First-principles data

crystal	theory	adatom–Mg bond length (shortest) at the lowest-barrier diffusion transition state [Å]	saddle-point height over the outermost atom of the clean surface, lowest-energy hopping path [Å]	magnitude of the adatom's Hirshfeld magnetic moment (spin only) at the easiest hop's transition state [μ_B]
single Fe adatom on the Mg(0001) surface	r2SCAN+rVV10	2.63	1.71	3.23